{"compound": "a-Ta2O5 (4.7 OH/nm²)", "system": "reaction C6H6N* + H2O → aniline + OH* at a full inhibitor layer of aniline (bound by aniline + OH* → C6H6N* + H2O; 3.9 per nm²), 1.27 nm² cell", "method": "r²SCAN+rVV10", "remark": "one patch of a glass that a learned potential made; the slab has a lower form", "product-state length of the newly formed O–Ta bond [Å]": 1.88}